Relaxed structures from a DFT study of these cases:
- a 2-atom Ru cluster on α-cristobalite SiO2(101) with 4.9 Cl per nm²
- a single Ru adatom on α-cristobalite SiO2(101) with 4.9 Cl per nm²
- a 3-atom Ru cluster on α-cristobalite SiO2(101) with 4.9 Cl per nm²
- a 4-atom Ru cluster on α-cristobalite SiO2(101) with 4.9 Cl per nm²
- a 5-atom Ru cluster on α-cristobalite SiO2(101) with 4.9 Cl per nm²
- a 6-atom Ru cluster on α-cristobalite SiO2(101) with 4.9 Cl per nm²

They can include metastable forms and reference structures, such as a clean host or a free molecule. Learned potentials proposed many of the starting structures, and made any amorphous part.

A slab (Cl8H8O56Ru4Si32, net moment 4 μB), relaxed in PBEsol with the first 40 atoms held:
108
Lattice="12.8567 0 0 -2.0524 12.6918 0 0 0 27.2" pbc="T T F"
H 7.08 2.814 2
H 3.353 5.987 2
H -0.375 9.16 2
H 8.755 12.333 2
H 1.73 0.184 2.474
H 10.859 3.357 2.474
H 7.132 6.53 2.474
H 3.405 9.703 2.474
O 5.86 1.102 3.332
O 2.133 4.275 3.332
O 11.262 7.448 3.332
O 7.535 10.621 3.332
Si 6.589 2.542 3.355
Si 2.862 5.715 3.355
Si -0.866 8.888 3.355
Si 8.264 12.061 3.355
Si 2.254 0.294 3.843
O 9.267 0.518 3.774
Si 11.383 3.467 3.843
O 5.539 3.691 3.774
Si 7.656 6.64 3.843
O 1.812 6.864 3.774
Si 3.929 9.813 3.843
O 10.941 10.037 3.774
O 0 2.816 3.898
O 9.129 5.989 3.898
O 5.402 9.162 3.898
O 1.675 12.335 3.898
Si 5.232 0.017 4.345
O 2.383 1.84 4.29
Si 1.505 3.19 4.345
O 11.512 5.013 4.29
Si 10.634 6.363 4.345
O 7.785 8.186 4.29
Si 6.907 9.536 4.345
O 4.058 11.359 4.29
O 7.806 2.578 4.414
O 4.078 5.75 4.414
O 0.351 8.923 4.414
O 9.48 12.096 4.414
Si 9.105 1.721 4.845
Si 5.381 4.893 4.845
O 10.418 2.668 4.883
O 6.68 5.857 4.879
Si 1.65 8.063 4.861
O 2.958 9.022 4.881
Si 10.783 11.24 4.853
O -0.768 12.2 4.881
O 5.307 0.65 5.843
O 6.966 10.193 5.824
O 1.576 3.801 5.856
O 10.573 6.899 5.887
O 8.898 1.086 6.325
O 5.206 4.267 6.327
O 1.439 7.492 6.364
O 10.613 10.652 6.35
Si 4.89 0.415 7.386
Si 1.15 3.599 7.406
Si 6.526 9.981 7.364
O 0.435 2.158 7.535
Si 10.258 6.707 7.484
O 5.734 8.583 7.467
O 2.131 11.665 7.495
O 11.162 0.578 7.632
O 7.518 3.981 7.649
Si 9.695 1.269 7.718
Si 6.02 4.529 7.712
O 3.643 7.002 7.719
O 3.83 1.564 7.825
O 0.125 4.761 7.844
Si 2.165 7.649 7.813
O -0.035 10.184 7.759
Si -1.526 10.817 7.798
O 5.516 11.18 7.776
O 9.736 5.239 7.851
O 9.206 7.865 7.956
O 6.034 6.094 8.081
O 9.866 2.795 8.201
O -1.365 12.371 8.243
Si 12.573 0.966 8.341
O 11.648 6.99 8.293
Si 5.099 7.374 8.319
O 2.338 9.198 8.255
O 7.822 10.05 8.326
O 6.161 0.561 8.397
O 2.448 3.684 8.405
Si 1.421 10.518 8.382
Si 8.81 4.145 8.711
Si 3.751 2.833 8.819
O 5.126 3.708 8.83
O 8.828 0.502 8.904
Si -0.062 6.01 8.868
O 1.317 6.86 8.94
Si 9.061 9.172 8.904
O 10.424 10.045 8.88
Si 5.368 12.347 8.89
Ru 8.925 2.432 10.215
Cl 8.137 5.824 10.183
Cl 12.249 1.485 10.283
Cl 4.977 7.839 10.285
Cl 1.279 11.096 10.319
Ru 6.374 2.665 10.601
Cl -0.504 5.344 10.724
Cl 5.075 11.534 10.713
Cl 3.774 2.22 10.786
Cl 8.715 8.861 10.871
Ru 8.101 4.063 11.743
Ru 7.612 1.933 12.361

A slab (Cl8H8O56Ru4Si32, net moment 4 μB), relaxed in rev-vdW-DF2 with the first 40 atoms held:
108
Lattice="12.8567 0 0 -2.0524 12.6918 0 0 0 27.2" pbc="T T F"
H 7.08 2.814 2
H 3.353 5.987 2
H -0.375 9.16 2
H 8.755 12.333 2
H 1.73 0.184 2.474
H 10.859 3.357 2.474
H 7.132 6.53 2.474
H 3.405 9.703 2.474
O 5.86 1.102 3.332
O 2.133 4.275 3.332
O 11.262 7.448 3.332
O 7.535 10.621 3.332
Si 6.589 2.542 3.355
Si 2.862 5.715 3.355
Si -0.866 8.888 3.355
Si 8.264 12.061 3.355
Si 2.254 0.294 3.843
O 9.267 0.518 3.774
Si 11.383 3.467 3.843
O 5.539 3.691 3.774
Si 7.656 6.64 3.843
O 1.812 6.864 3.774
Si 3.929 9.813 3.843
O 10.941 10.037 3.774
O 0 2.816 3.898
O 9.129 5.989 3.898
O 5.402 9.162 3.898
O 1.675 12.335 3.898
Si 5.232 0.017 4.345
O 2.383 1.84 4.29
Si 1.505 3.19 4.345
O 11.512 5.013 4.29
Si 10.634 6.363 4.345
O 7.785 8.186 4.29
Si 6.907 9.536 4.345
O 4.058 11.359 4.29
O 7.806 2.578 4.414
O 4.078 5.75 4.414
O 0.351 8.923 4.414
O 9.48 12.096 4.414
Si 9.104 1.718 4.852
O 10.42 2.668 4.892
Si 5.379 4.888 4.854
O 6.682 5.855 4.889
Si 1.649 8.061 4.867
O 2.959 9.022 4.891
Si 10.781 11.236 4.857
O -0.767 12.2 4.89
O 5.306 0.665 5.842
O 1.576 3.827 5.849
O 6.969 10.201 5.823
O 10.574 6.923 5.884
O 8.901 1.074 6.332
O 5.197 4.242 6.331
O 10.606 10.624 6.346
O 1.434 7.472 6.366
Si 4.872 0.422 7.381
Si 1.122 3.609 7.391
Si 6.513 9.978 7.358
O 0.412 2.158 7.485
Si 10.233 6.72 7.478
O 5.742 8.562 7.454
O 2.121 11.66 7.471
O 11.161 0.545 7.665
Si 9.693 1.246 7.733
O 7.498 3.914 7.681
Si 6.005 4.492 7.726
O 3.647 6.964 7.717
O -0.028 10.141 7.747
O 3.8 1.566 7.823
O 0.083 4.764 7.831
O 9.701 5.239 7.802
Si 2.171 7.626 7.812
Si -1.514 10.796 7.786
O 5.476 11.163 7.761
O 9.181 7.882 7.959
O 6.054 6.066 8.072
O 9.879 2.777 8.213
O 2.363 9.183 8.239
O -1.327 12.364 8.191
Si 12.599 0.95 8.319
O 11.613 6.991 8.317
Si 5.111 7.346 8.308
O 7.802 10.074 8.335
O 6.139 0.563 8.405
O 2.413 3.697 8.402
Si 1.432 10.498 8.362
Si 8.822 4.129 8.699
Si 3.708 2.831 8.828
O 8.801 0.492 8.909
O 5.092 3.7 8.856
Si -0.085 6.008 8.872
O 1.302 6.851 8.941
Si 9.047 9.196 8.912
O 10.422 10.06 8.884
Si 5.343 12.331 8.88
Cl 8.169 5.861 10.189
Cl 12.354 1.47 10.282
Ru 8.954 2.457 10.285
Cl 4.984 7.814 10.283
Cl 1.28 11.085 10.306
Ru 6.398 2.733 10.727
Cl -0.524 5.318 10.73
Cl 5.044 11.517 10.71
Cl 3.644 2.198 10.79
Cl 8.7 8.916 10.894
Ru 8.181 4.133 11.819
Ru 7.67 2 12.479

A slab (Cl8H8O56Ru5Si32), relaxed in r2SCAN+rVV10 with the first 40 atoms held:
109
Lattice="12.8567 0 0 -2.0524 12.6918 0 0 0 27.2" pbc="T T F"
H 7.08 2.814 2
H 3.353 5.987 2
H -0.375 9.16 2
H 8.755 12.333 2
H 1.73 0.184 2.474
H 10.859 3.357 2.474
H 7.132 6.53 2.474
H 3.405 9.703 2.474
O 5.86 1.102 3.332
O 2.133 4.275 3.332
O 11.262 7.448 3.332
O 7.535 10.621 3.332
Si 6.589 2.542 3.355
Si 2.862 5.715 3.355
Si -0.866 8.888 3.355
Si 8.264 12.061 3.355
Si 2.254 0.294 3.843
O 9.267 0.518 3.774
Si 11.383 3.467 3.843
O 5.539 3.691 3.774
Si 7.656 6.64 3.843
O 1.812 6.864 3.774
Si 3.929 9.813 3.843
O 10.941 10.037 3.774
O 0 2.816 3.898
O 9.129 5.989 3.898
O 5.402 9.162 3.898
O 1.675 12.335 3.898
Si 5.232 0.017 4.345
O 2.383 1.84 4.29
Si 1.505 3.19 4.345
O 11.512 5.013 4.29
Si 10.634 6.363 4.345
O 7.785 8.186 4.29
Si 6.907 9.536 4.345
O 4.058 11.359 4.29
O 7.806 2.578 4.414
O 4.078 5.75 4.414
O 0.351 8.923 4.414
O 9.48 12.096 4.414
Si 9.103 1.72 4.842
Si 5.375 4.892 4.831
Si 1.65 8.063 4.829
O 10.404 2.678 4.864
O 6.677 5.85 4.861
O 2.953 9.017 4.86
Si 10.784 11.24 4.853
O -0.775 12.2 4.863
O 1.52 3.859 5.807
O 10.703 7.018 5.825
O 6.943 10.136 5.841
O 5.182 0.594 5.869
O 8.907 1.133 6.33
O 5.205 4.261 6.302
O 1.481 7.399 6.289
O 10.652 10.659 6.355
Si 1.175 3.66 7.366
O 9.508 5.393 7.446
Si 10.242 6.819 7.354
Si 6.534 10.036 7.393
Si 4.854 0.566 7.467
O 0.465 2.225 7.536
O 11.156 0.713 7.616
Si 9.677 1.339 7.739
O 7.415 3.826 7.699
Si 5.96 4.521 7.697
O 3.695 6.996 7.716
Si 2.226 7.679 7.693
O 5.757 8.653 7.67
O 0.112 4.815 7.806
O 9.212 7.985 7.77
O -0.004 10.276 7.803
Si -1.505 10.868 7.809
O 5.537 11.24 7.751
O 2.116 11.842 7.849
O 3.927 1.787 7.927
O 6.175 6.112 7.942
O 2.416 9.262 7.886
O 9.828 2.906 8.103
O 2.487 3.845 8.248
O -1.433 12.421 8.223
O 6.25 0.709 8.284
Si 12.572 1.051 8.329
Si 8.875 4.183 8.286
Si 5.168 7.312 8.287
O 7.852 10.139 8.319
O 11.512 6.899 8.36
Si 1.486 10.484 8.406
Si -0.025 6.078 8.78
O 1.273 7.024 8.827
Si 9.078 9.213 8.816
Si 5.382 12.455 8.806
O 8.811 0.604 8.885
O 5.036 3.959 8.886
O 10.442 10.061 8.874
Si 3.654 2.988 9.052
Cl 12.161 1.618 10.23
Cl 8.723 4.69 10.245
Cl 5.009 7.405 10.339
Cl 1.462 10.261 10.414
Cl 4.979 11.719 10.645
Cl -0.319 5.411 10.725
Cl 8.682 8.506 10.667
Ru 4.305 4.881 10.821
Cl 2.429 0.538 10.867
Ru 3.181 2.636 11.291
Ru 1.954 4.572 11.565
Ru 4.685 3.5 12.801
Ru 3.406 5.314 13.101

A slab (Cl8H8O56Ru5Si32, net moment 2 μB), relaxed in r2SCAN+rVV10 with the first 40 atoms held:
109
Lattice="12.8567 0 0 -2.0524 12.6918 0 0 0 27.2" pbc="T T F"
H 7.08 2.814 2
H 3.353 5.987 2
H -0.375 9.16 2
H 8.755 12.333 2
H 1.73 0.184 2.474
H 10.859 3.357 2.474
H 7.132 6.53 2.474
H 3.405 9.703 2.474
O 5.86 1.102 3.332
O 2.133 4.275 3.332
O 11.262 7.448 3.332
O 7.535 10.621 3.332
Si 6.589 2.542 3.355
Si 2.862 5.715 3.355
Si -0.866 8.888 3.355
Si 8.264 12.061 3.355
Si 2.254 0.294 3.843
O 9.267 0.518 3.774
Si 11.383 3.467 3.843
O 5.539 3.691 3.774
Si 7.656 6.64 3.843
O 1.812 6.864 3.774
Si 3.929 9.813 3.843
O 10.941 10.037 3.774
O 0 2.816 3.898
O 9.129 5.989 3.898
O 5.402 9.162 3.898
O 1.675 12.335 3.898
Si 5.232 0.017 4.345
O 2.383 1.84 4.29
Si 1.505 3.19 4.345
O 11.512 5.013 4.29
Si 10.634 6.363 4.345
O 7.785 8.186 4.29
Si 6.907 9.536 4.345
O 4.058 11.359 4.29
O 7.806 2.578 4.414
O 4.078 5.75 4.414
O 0.351 8.923 4.414
O 9.48 12.096 4.414
Si 9.103 1.72 4.847
Si 5.376 4.89 4.83
Si 1.652 8.069 4.841
Si 10.78 11.238 4.845
O 10.407 2.675 4.864
O 6.676 5.851 4.861
O 2.957 9.021 4.866
O -0.775 12.194 4.865
O 5.249 0.667 5.829
O 1.566 3.849 5.814
O 10.676 6.991 5.839
O 6.883 10.067 5.872
O 8.932 1.127 6.339
O 5.18 4.234 6.279
O 1.463 7.502 6.337
O 10.588 10.65 6.335
O 0.255 2.182 7.32
Si 1.046 3.592 7.312
Si 4.759 0.515 7.366
O 9.376 5.379 7.414
Si 10.159 6.785 7.354
Si 6.464 9.986 7.427
O 2.006 11.746 7.456
Si 5.844 4.464 7.726
O 0.013 4.781 7.7
O 5.466 11.21 7.739
Si 9.58 1.338 7.808
O 3.765 1.689 7.806
O 7.311 3.778 7.783
O 3.605 7.038 7.802
Si 2.129 7.695 7.797
O 9.165 7.987 7.762
O 5.71 8.615 7.822
O -0.103 10.203 7.788
Si -1.582 10.845 7.789
O 11.043 0.656 7.872
O 6.057 6.055 7.976
O 9.749 2.907 8.155
O 2.277 9.248 8.218
O -1.448 12.411 8.163
Si 12.55 1.035 8.293
Si 8.779 4.185 8.312
O 7.79 10.135 8.336
Si 1.367 10.578 8.347
O 6.041 0.573 8.36
O 2.242 3.626 8.38
O 11.401 6.81 8.398
Si 5.085 7.26 8.398
O 4.852 3.87 8.825
Si -0.13 5.974 8.771
O 1.158 6.931 8.835
Si 9.013 9.202 8.823
Si 5.255 12.392 8.82
O 8.617 0.637 8.891
O 10.36 10.084 8.875
Si 3.574 2.793 9.063
Cl -0.25 1.697 10.226
Cl 8.69 4.75 10.255
Cl 1.245 11.17 10.284
Cl 4.935 7.197 10.453
Cl -0.299 5.161 10.645
Ru 1.843 3.564 10.708
Cl 8.637 8.486 10.669
Cl 4.94 11.612 10.658
Ru 4.122 4.48 11.231
Ru 3.845 2.133 11.288
Ru 2.217 2.448 12.855
Ru 2.609 4.674 12.879
Cl 1.193 1.08 14.309

A slab (Cl8H8O56Ru5Si32, net moment 2 μB), relaxed in r2SCAN+rVV10 with the first 40 atoms held:
109
Lattice="12.8567 0 0 -2.0524 12.6918 0 0 0 27.2" pbc="T T F"
H 7.08 2.814 2
H 3.353 5.987 2
H -0.375 9.16 2
H 8.755 12.333 2
H 1.73 0.184 2.474
H 10.859 3.357 2.474
H 7.132 6.53 2.474
H 3.405 9.703 2.474
O 5.86 1.102 3.332
O 2.133 4.275 3.332
O 11.262 7.448 3.332
O 7.535 10.621 3.332
Si 6.589 2.542 3.355
Si 2.862 5.715 3.355
Si -0.866 8.888 3.355
Si 8.264 12.061 3.355
Si 2.254 0.294 3.843
O 9.267 0.518 3.774
Si 11.383 3.467 3.843
O 5.539 3.691 3.774
Si 7.656 6.64 3.843
O 1.812 6.864 3.774
Si 3.929 9.813 3.843
O 10.941 10.037 3.774
O 0 2.816 3.898
O 9.129 5.989 3.898
O 5.402 9.162 3.898
O 1.675 12.335 3.898
Si 5.232 0.017 4.345
O 2.383 1.84 4.29
Si 1.505 3.19 4.345
O 11.512 5.013 4.29
Si 10.634 6.363 4.345
O 7.785 8.186 4.29
Si 6.907 9.536 4.345
O 4.058 11.359 4.29
O 7.806 2.578 4.414
O 4.078 5.75 4.414
O 0.351 8.923 4.414
O 9.48 12.096 4.414
Si 9.105 1.719 4.844
Si 5.378 4.894 4.838
Si 1.651 8.067 4.834
Si 10.779 11.238 4.842
O 10.408 2.671 4.864
O 6.677 5.853 4.866
O 2.953 9.026 4.861
O -0.773 12.193 4.865
O 5.276 0.651 5.834
O 1.543 3.814 5.839
O 10.661 6.998 5.828
O 6.886 10.089 5.865
O 8.913 1.117 6.329
O 5.204 4.286 6.324
O 1.469 7.449 6.296
O 10.57 10.659 6.331
Si 4.754 0.445 7.343
Si 0.943 3.665 7.333
Si 10.143 6.794 7.348
O 0.181 2.232 7.387
O 9.306 5.401 7.372
Si 6.407 9.974 7.399
O 1.927 11.732 7.424
O 3.727 1.633 7.723
O 0.015 4.892 7.728
O 9.116 8.008 7.696
O 5.591 8.603 7.675
O 5.425 11.213 7.719
Si 9.547 1.343 7.8
Si 5.832 4.499 7.795
Si 2.028 7.676 7.788
O -0.161 10.194 7.819
Si -1.631 10.858 7.795
O 11 0.644 7.892
O 7.288 3.825 7.917
O 3.499 6.975 7.893
O 9.727 2.914 8.116
O 2.281 9.252 8.093
O 5.957 6.071 8.152
O -1.478 12.431 8.156
Si 12.501 1.044 8.324
Si 8.805 4.218 8.329
Si 1.334 10.53 8.312
O 5.97 0.524 8.401
O 2.182 3.607 8.41
O 11.314 6.815 8.421
Si 4.978 7.32 8.408
O 7.682 10.068 8.381
Si 3.543 2.829 8.779
O 4.822 3.792 8.837
O 0.966 7.094 8.803
Si 8.964 9.175 8.8
Si 5.229 12.373 8.827
O 8.557 0.662 8.874
O 10.269 10.124 8.862
Si -0.241 5.956 9.023
Cl 12.541 1.644 10.274
Cl 8.887 4.755 10.285
Cl 1.3 11.038 10.279
Cl 4.89 7.586 10.47
Cl 8.661 8.414 10.646
Cl 3.296 2.11 10.686
Cl 4.981 11.566 10.659
Ru 1.614 4.127 10.913
Ru -0.473 5.206 11.177
Ru 2.795 6.14 11.151
Ru 0.88 7.105 11.675
Ru 1.316 5.082 13.029
Cl 11.861 4.423 13.499

A slab (Cl8H8O56Ru5Si32), relaxed in r2SCAN+rVV10 with the first 40 atoms held:
109
Lattice="12.8567 0 0 -2.0524 12.6918 0 0 0 27.2" pbc="T T F"
H 7.08 2.814 2
H 3.353 5.987 2
H -0.375 9.16 2
H 8.755 12.333 2
H 1.73 0.184 2.474
H 10.859 3.357 2.474
H 7.132 6.53 2.474
H 3.405 9.703 2.474
O 5.86 1.102 3.332
O 2.133 4.275 3.332
O 11.262 7.448 3.332
O 7.535 10.621 3.332
Si 6.589 2.542 3.355
Si 2.862 5.715 3.355
Si -0.866 8.888 3.355
Si 8.264 12.061 3.355
Si 2.254 0.294 3.843
O 9.267 0.518 3.774
Si 11.383 3.467 3.843
O 5.539 3.691 3.774
Si 7.656 6.64 3.843
O 1.812 6.864 3.774
Si 3.929 9.813 3.843
O 10.941 10.037 3.774
O 0 2.816 3.898
O 9.129 5.989 3.898
O 5.402 9.162 3.898
O 1.675 12.335 3.898
Si 5.232 0.017 4.345
O 2.383 1.84 4.29
Si 1.505 3.19 4.345
O 11.512 5.013 4.29
Si 10.634 6.363 4.345
O 7.785 8.186 4.29
Si 6.907 9.536 4.345
O 4.058 11.359 4.29
O 7.806 2.578 4.414
O 4.078 5.75 4.414
O 0.351 8.923 4.414
O 9.48 12.096 4.414
Si 9.103 1.718 4.841
Si 1.65 8.065 4.842
Si 10.777 11.238 4.842
O 10.407 2.673 4.866
Si 5.38 4.891 4.852
O 6.68 5.85 4.864
O 2.952 9.021 4.865
O -0.775 12.193 4.865
O 5.27 0.642 5.833
O 1.515 3.82 5.834
O 10.675 6.994 5.835
O 6.92 10.177 5.832
O 8.888 1.106 6.315
O 5.222 4.298 6.347
O 1.454 7.456 6.319
O 10.569 10.63 6.318
Si 4.735 0.377 7.328
Si 0.963 3.562 7.327
O 9.379 5.313 7.332
Si 10.14 6.742 7.337
Si 6.404 9.926 7.341
O 0.219 2.131 7.351
O 5.65 8.493 7.351
O 1.946 11.636 7.365
O 3.662 1.529 7.702
O 10.996 0.586 7.822
Si 9.535 1.273 7.785
Si 5.83 4.48 7.842
O -0.054 4.732 7.759
Si 2.077 7.628 7.799
O 9.108 7.909 7.753
O -0.172 10.133 7.815
Si -1.643 10.8 7.789
O 5.374 11.087 7.79
O 7.297 3.818 7.947
O 3.547 6.961 7.862
O 9.713 2.837 8.15
O 5.956 6.045 8.206
O 2.238 9.186 8.19
O -1.488 12.363 8.173
Si 12.485 0.975 8.309
Si 8.824 4.166 8.317
Si 5.038 7.358 8.32
Si 1.317 10.499 8.318
O 5.954 0.459 8.378
O 2.2 3.595 8.367
O 11.353 6.77 8.402
O 7.647 9.964 8.367
O 8.559 0.556 8.839
Si 3.48 2.721 8.769
O 4.806 3.658 8.802
Si -0.196 5.931 8.843
O 1.097 6.889 8.83
Si 8.939 9.112 8.826
O 10.247 10.056 8.836
Si 5.2 12.306 8.847
Cl 12.457 1.599 10.229
Cl 9.075 4.853 10.241
Cl 5.04 8.176 10.204
Cl 1.272 11.117 10.24
Cl 3.262 1.979 10.653
Cl -0.363 5.224 10.716
Cl 8.666 8.402 10.687
Cl 4.936 11.65 10.727
Ru 4.943 3.806 11.152
Ru 7.116 4.827 11.721
Ru 5.316 6.192 11.707
Ru 6.122 3.56 13.305
Ru 4.342 4.918 13.286

A slab (Cl8H8O56Ru5Si32), relaxed in PBEsol with the first 40 atoms held:
109
Lattice="12.8567 0 0 -2.0524 12.6918 0 0 0 27.2" pbc="T T F"
H 7.08 2.814 2
H 3.353 5.987 2
H -0.375 9.16 2
H 8.755 12.333 2
H 1.73 0.184 2.474
H 10.859 3.357 2.474
H 7.132 6.53 2.474
H 3.405 9.703 2.474
O 5.86 1.102 3.332
O 2.133 4.275 3.332
O 11.262 7.448 3.332
O 7.535 10.621 3.332
Si 6.589 2.542 3.355
Si 2.862 5.715 3.355
Si -0.866 8.888 3.355
Si 8.264 12.061 3.355
Si 2.254 0.294 3.843
O 9.267 0.518 3.774
Si 11.383 3.467 3.843
O 5.539 3.691 3.774
Si 7.656 6.64 3.843
O 1.812 6.864 3.774
Si 3.929 9.813 3.843
O 10.941 10.037 3.774
O 0 2.816 3.898
O 9.129 5.989 3.898
O 5.402 9.162 3.898
O 1.675 12.335 3.898
Si 5.232 0.017 4.345
O 2.383 1.84 4.29
Si 1.505 3.19 4.345
O 11.512 5.013 4.29
Si 10.634 6.363 4.345
O 7.785 8.186 4.29
Si 6.907 9.536 4.345
O 4.058 11.359 4.29
O 7.806 2.578 4.414
O 4.078 5.75 4.414
O 0.351 8.923 4.414
O 9.48 12.096 4.414
Si 9.106 1.718 4.855
O 10.414 2.675 4.883
Si 5.382 4.889 4.863
O 6.686 5.851 4.881
Si 1.653 8.065 4.856
O 2.958 9.024 4.882
Si 10.781 11.237 4.854
O -0.769 12.195 4.882
O 5.265 0.637 5.846
O 1.518 3.811 5.848
O 10.669 6.989 5.847
O 6.923 10.169 5.844
O 8.895 1.122 6.345
O 1.462 7.465 6.348
O 10.57 10.634 6.34
O 5.217 4.298 6.367
Si 0.964 3.559 7.349
Si 4.733 0.376 7.351
O 0.209 2.128 7.382
O 9.377 5.306 7.374
Si 10.135 6.742 7.358
O 5.635 8.493 7.385
Si 6.403 9.923 7.36
O 1.941 11.631 7.398
O 3.656 1.533 7.73
Si 9.535 1.282 7.829
O -0.059 4.737 7.771
Si 2.078 7.632 7.843
O 9.097 7.913 7.772
Si -1.644 10.803 7.821
O 5.367 11.094 7.794
O 10.994 0.577 7.877
Si 5.833 4.484 7.866
O 3.546 6.949 7.925
O -0.174 10.119 7.857
O 7.294 3.796 7.972
O 9.724 2.843 8.231
O 5.978 6.051 8.231
O -1.473 12.366 8.219
O 2.247 9.189 8.257
O 5.952 0.47 8.41
Si 12.487 0.977 8.364
O 2.193 3.6 8.408
Si 8.814 4.172 8.383
O 11.352 6.791 8.427
Si 5.042 7.359 8.379
O 7.641 9.976 8.401
Si 1.313 10.503 8.374
Si 3.478 2.72 8.815
O 4.807 3.669 8.844
O 8.557 0.558 8.888
Si -0.205 5.929 8.87
O 1.095 6.887 8.88
Si 8.935 9.111 8.861
O 10.246 10.062 8.879
Si 5.196 12.3 8.873
Cl 12.484 1.596 10.289
Cl 8.993 4.89 10.325
Cl 5.109 8.142 10.285
Cl 1.263 11.133 10.296
Cl 3.294 1.995 10.716
Cl -0.414 5.215 10.741
Cl 8.668 8.409 10.729
Cl 4.926 11.62 10.751
Ru 4.889 3.824 11.143
Ru 7.081 4.83 11.743
Ru 5.311 6.212 11.727
Ru 6.045 3.538 13.283
Ru 4.289 4.908 13.261

A slab (Cl8H8O56Ru5Si32), relaxed in rev-vdW-DF2 with the first 40 atoms held:
109
Lattice="12.8567 0 0 -2.0524 12.6918 0 0 0 27.2" pbc="T T F"
H 7.08 2.814 2
H 3.353 5.987 2
H -0.375 9.16 2
H 8.755 12.333 2
H 1.73 0.184 2.474
H 10.859 3.357 2.474
H 7.132 6.53 2.474
H 3.405 9.703 2.474
O 5.86 1.102 3.332
O 2.133 4.275 3.332
O 11.262 7.448 3.332
O 7.535 10.621 3.332
Si 6.589 2.542 3.355
Si 2.862 5.715 3.355
Si -0.866 8.888 3.355
Si 8.264 12.061 3.355
Si 2.254 0.294 3.843
O 9.267 0.518 3.774
Si 11.383 3.467 3.843
O 5.539 3.691 3.774
Si 7.656 6.64 3.843
O 1.812 6.864 3.774
Si 3.929 9.813 3.843
O 10.941 10.037 3.774
O 0 2.816 3.898
O 9.129 5.989 3.898
O 5.402 9.162 3.898
O 1.675 12.335 3.898
Si 5.232 0.017 4.345
O 2.383 1.84 4.29
Si 1.505 3.19 4.345
O 11.512 5.013 4.29
Si 10.634 6.363 4.345
O 7.785 8.186 4.29
Si 6.907 9.536 4.345
O 4.058 11.359 4.29
O 7.806 2.578 4.414
O 4.078 5.75 4.414
O 0.351 8.923 4.414
O 9.48 12.096 4.414
Si 9.104 1.714 4.86
O 10.415 2.674 4.892
Si 5.381 4.887 4.87
O 6.688 5.851 4.891
Si 1.651 8.061 4.861
O 2.96 9.022 4.892
Si 10.779 11.234 4.86
O -0.767 12.194 4.891
O 5.272 0.647 5.845
O 1.516 3.825 5.847
O 10.673 7 5.847
O 6.922 10.185 5.843
O 8.881 1.098 6.343
O 1.446 7.439 6.344
O 10.562 10.615 6.342
O 5.208 4.282 6.371
Si 4.727 0.381 7.348
Si 0.956 3.565 7.347
O 0.216 2.121 7.374
O 9.375 5.301 7.357
Si 10.129 6.745 7.357
O 5.651 8.479 7.366
Si 6.397 9.928 7.359
O 1.945 11.625 7.39
O 3.636 1.533 7.714
O 11.004 0.544 7.846
Si 9.544 1.258 7.82
O -0.082 4.735 7.775
Si 2.088 7.606 7.83
O 9.078 7.911 7.771
O -0.162 10.086 7.837
Si -1.632 10.78 7.819
O 5.344 11.086 7.804
Si 5.836 4.456 7.871
O 3.558 6.912 7.886
O 7.301 3.764 7.968
O 9.749 2.827 8.2
O 5.993 6.026 8.245
O 2.278 9.171 8.223
O -1.45 12.351 8.206
Si 12.495 0.956 8.346
O 5.944 0.481 8.417
O 2.188 3.616 8.409
Si 8.828 4.151 8.363
O 11.342 6.795 8.44
Si 5.051 7.339 8.354
O 7.636 9.988 8.406
Si 1.328 10.478 8.356
Si 3.466 2.716 8.812
O 8.563 0.546 8.89
O 4.809 3.649 8.858
Si -0.211 5.93 8.881
O 1.102 6.879 8.881
Si 8.927 9.111 8.868
O 10.253 10.048 8.885
Si 5.186 12.302 8.885
Cl 12.454 1.572 10.282
Cl 9.026 4.859 10.309
Cl 5.065 8.134 10.264
Cl 1.267 11.083 10.294
Cl 3.243 1.947 10.698
Cl 8.652 8.4 10.739
Cl -0.397 5.212 10.762
Cl 4.916 11.63 10.773
Ru 4.901 3.788 11.212
Ru 7.097 4.809 11.816
Ru 5.303 6.191 11.803
Ru 6.066 3.501 13.373
Ru 4.285 4.87 13.354
